crystal & space group & case & theory & remark & result \\
\hline
Cd$_2$Ag$_3$CuI$_8$ & #5 & - & r²SCANh & - & calculated bandgap 2.6 eV \\
SnNi$_2$La$_2$ & #127 & - & AM05 & - & average DOS within approximately ±0.4 eV of the Fermi level 0.744 states/eV per atom \\
Li2MnSnSe4 & I-4 & neutral vacancy on the tin sublattice, 32 atoms per supercell, pure elements as reference & DFT-PBEsol & - & ΔE$_f$ 3.9 eV \\
La2Ga2Sn & P4/mbm & Si substituting for Ga, 1 in 12 & hybrid DFT (HSE06) & - & average DOS within approximately ±0.4 eV of the Fermi level 0.411 states/eV per atom \\
Ni$_3$Pt & #65 & neutral nickel-on-platinum antisite defect, 32-atom cell, Ni-rich & PET-OMat-S (machine-learned potential) & - & ΔE$_f$ 0.1 eV \\
Ga$_2$Fe$_2$S$_5$ & #194 & ultrathin sheet, 2 layers & HLE17 & not the ground state & vacuum work function 5.9 eV \\
PtZrSe$_4$ & #12 & - & PET-MAD-S 1.6+D3(BJ) (machine-learned potential) & - & volume per atom 24 Å^3/atom \\
SnLa$_4$Sb$_2$ & #122 & neutral tin-on-antimony antisite defect, 28-atom cell, from the pure elements & r²SCAN+D3(BJ) & - & ΔE$_f$ 0.9 eV \\
InAl3PAs3 & R3m & (11-20) surface, 8.1 Å film & hybrid DFT (HSE06) & - & ionisation energy 5.8 eV \\
CrB-type scandium monosilicide & - & substitutional beryllium on the silicon site, 8.33% Be & DFT (r2SCAN) & - & average DOS within approximately ±0.4 eV of the Fermi level 0.515 states/eV per atom \\
NbV3Mo2Si2 & Pmm2 & - & DFT-PBEsol & - & volume per atom 14 Å^3/atom \\
ordered Ta$_{0.75}$Nb$_{0.25}$W & #47 & - & hybrid DFT (HSE06) & - & bulk modulus B$_0$ 260 GPa \\